At the DFT (PBE) level, B2 KI shows a theoretical density of 3.362 g cm⁻³, an average nearest-neighbor distance of 3.762 Å, a lattice parameter along the a axis of 4.345 Å and a ⟨d⟩ from the K site to its 8 NNs of 3.762 Å. As measured, KI (cubic, Fm-3m) has a density of 3.13 g/cm³ (specific gravity). According to DFT (r2SCAN), HfTa [P3̄m1, trigonal] has a theoretical density of 14.79 g cm⁻³, an average nearest-neighbor distance of 3.027 Å, a lattice parameter along the a axis of 3.027 Å, a c lattice constant of 10.17 Å and a ⟨d⟩ from the Hf site to its 12 NNs of 3.071 Å. At the DFT (LDA) level, TaSiC₂ [P6₃mc, hexagonal] shows a theoretical density of 8.104 g cm⁻³, an average nearest-neighbor distance of 1.942 Å, a lattice parameter along the a axis of 3.180 Å, a c lattice constant of 10.90 Å and a ⟨d⟩ from the Ta site to its 4 NNs of 2.059 Å. At the DFT (r2SCAN) level, SnSiGe₂O₈ [C2/m, monoclinic] (C2/m ordered phase, 67% dissimilar pairs) shows a theoretical density of 6.072 g cm⁻³ and an average nearest-neighbor distance of 1.841 Å. According to DFT (PBE), Au₅Bi [R32, rhombohedral] has a theoretical density of 16.50 g cm⁻³, a lattice parameter along the a axis of 5.459 Å and a ⟨d⟩ from the Bi site to its 12 NNs of 3.080 Å. At the DFT (r2SCAN) level, CsCd₄As₃ [R3̄m, rhombohedral] shows a theoretical density of 5.913 g cm⁻³, an average nearest-neighbor distance of 2.813 Å, a lattice parameter along the a axis of 4.516 Å, a c lattice constant of 38.50 Å and a ⟨d⟩ from the Cs site to its 12 NNs of 3.912 Å. At the DFT (PBEsol) level, cubic SrTiO₃ [Pm3̄m, cubic] ((110) plane strained biaxially by +2.4%) shows a theoretical density of 4.987 g cm⁻³, an average nearest-neighbor distance of 2.116 Å, a minimum first-shell distance around O of 1.957 Å, a longest center-to-vertex distance in the O coordination polyhedron of 1.995 Å and an εzz (z normal to the (110) plane) of -1.458 %. Measurements on unstrained SrTiO3 (Pm-3m) find a density of 5.1 g/cm³. According to rVV10, HfSi₃C₂Ge₂ [P3m1, trigonal] has a theoretical density of 5.771 g cm⁻³, an average nearest-neighbor distance of 2.133 Å, a lattice parameter along the a axis of 3.238 Å, a c lattice constant of 13.69 Å and a Hf-site bond distance averaged over the first neighbor shell of 2.252 Å. At the DFT (PBEsol) level, PtTe [P6₃mc, hexagonal] shows a theoretical density of 10.37 g cm⁻³, an average nearest-neighbor distance of 2.574 Å, a lattice parameter along the a axis of 4.003 Å, a c lattice constant of 7.443 Å and a d_min(Pt–any atom) of 2.574 Å. At the PBE+D3(BJ) level, Al₄N₃P [P3m1, trigonal] (remark: doubtful: the cell may not be fully relaxed) shows a theoretical density of 2.181 g cm⁻³ and a c lattice constant of 32.60 Å. At the DFT (PBEsol) level, HfSi [Cmmm, orthorhombic] shows a theoretical density of 10.04 g cm⁻³, an average nearest-neighbor distance of 2.719 Å, a lattice parameter along the a axis of 3.864 Å, a unit-cell edge length b of 4.621 Å, a c lattice constant of 3.827 Å and a ⟨d⟩ from the Hf site to its 12 NNs of 2.910 Å. In the lab, HfSi (FeB type, Pnma) shows a density of 10.27 g/cm³. At the DFT (PBE) level, cubic PbVO₃ (ferromagnetic (110) planes stacked antiferromagnetically) shows a theoretical density of 8.577 g cm⁻³ and an average nearest-neighbor distance of 2.109 Å.